Calculated properties

An N atom (bonded to 2 C and Hf) of intact adsorbed HfCp(NMe2)3 on Mo(110), with half a layer of O in threefold hollows (2×1) (coverage 0.89 per nm²) was studied in r2SCAN ΔSCF on r2SCAN+rVV10 geometries (remark: not checked against measurements; at best metastable, as a reacted form is lower), where its initial-state part of the N 1s shift (relative to N bonded to 2 C and Hf in gaseous HfCp(NMe2)3, a mean over 3 such atoms, after adding the adsorbate-free surface's work function) equals 1.50 eV.